Calculated properties

| Crystal | Method | Remark | Result |
|---|---|---|---|
| I-4 Ni3P(110) on P42/mnm MgSb2O6(100) | r2SCAN+rVV10 | this method failed a lab check: work of separation | work of separation 1.25 J/m² |
| GaSb/In0.5Ga0.5As0.375Sb0.625 on GaSb(001) | HSE06+SOC | - | electron barrier from the first layer into the second -0.437 eV; hole barrier from the first layer into the second 0.131 eV; computed first layer's gap 0.589 eV; computed second layer's gap 0.284 eV |
| Fd-3m LaRu2(110) on Fd-3m Si(110), fit 2 | r2SCAN+rVV10 | this method failed a lab check: work of separation | work of separation 3.98 J/m² |
| ScSb (100) [Fm3̄m]/Y₃Al₅O₁₂ (100) [Ia3̄d] contact | r2SCAN+rVV10 with HSE06 band edges | this method failed a lab check: a barrier's change between two metals on one substrate | electron barrier 1.89 eV; hole barrier 4.36 eV |
| film of ScSb (100) [Fm3̄m] on CuFeO₂ (011̄2) [R3̄m] | r2SCAN+rVV10 | this method failed a lab check: work of separation | work of separation 1.05 J/m² |
| LaTaO₄ (001) [P2₁/c] on top of BiOF (001) [P4/nmm] | r2SCAN+rVV10 with HSE06 band edges | - | valence offset (film less substrate) 0.516 eV; conduction offset (film less substrate) 1.31 eV |
| film of CaF₂ (110) [Fm3̄m] on Ag₂GeO₃ (001) [P2₁2₁2₁] | r2SCAN+rVV10 | - | work of separation 0.850 J/m²; shortest distance across 2.22 Å; interface dipole -1.20 eV |
| TiO (201̄) [C2/m]/PbTiO₃ (100) [P4mm] contact | r2SCAN+rVV10 with HSE06 band edges | this method failed a lab check: a barrier's change between two metals on one substrate | electron barrier 0.249 eV; hole barrier 2.61 eV |
| ZrO₂ with a Sn₃Zn metal gate | r²SCAN | a learned potential made the glass; this method failed a lab check: effective work function on HfO₂ | effective work function 4.21 eV |
| Ni (001) on Ga₂O₃ (100) (β-gallia structure) | r2SCAN+rVV10 | - | spacing 2.07 Å |
| 1L MoSe₂ in contact with Re (0001) | r2SCAN+rVV10 | - | unrelaxed work of separation 1.37 J/m²; spacing 2.52 Å; work function of the contact 5.06 eV; change of vacuum level on adding the sheet -0.628 eV |
| VNi₃ (112) [I4/mmm]/SnS₂ (0001) [P3̄m1] contact | r2SCAN+rVV10 with HSE06 band edges | this method failed a lab check: a barrier's change between two metals on one substrate | electron barrier 0.774 eV; hole barrier 1.51 eV |
| Cmcm ZrSi2(001) on P63/mmc Mg(10-11), fit 3 | r2SCAN+rVV10 | - | work of separation 2.01 J/m²; shortest distance across 2.62 Å; contact potential 0.574 eV |
| film of V (110) [Im3̄m] on WC (112̄0) [P6̄m2], lattice match 4 | r2SCAN+rVV10 | - | work of separation 5.87 J/m²; shortest distance across 2.09 Å; contact potential 0.120 eV |
| Fm-3m Ag(111) on I4/mmm Ba2HfS4(001) | r2SCAN+rVV10 | this method failed a lab check: work of separation | work of separation 0.781 J/m² |
| film of Ag (111) [Fm3̄m] on CaPtF₆ (011̄2) [R3̄] | r2SCAN+rVV10 | - | shortest distance across 2.23 Å; interface dipole -3.42 eV |